Q: What does r²SCAN give for Ti₄In₂CN [P-3m1, no. 164]?
A: The absorptive part ε2 of the interband dielectric function averaged from 800 to 2500 nm is 31.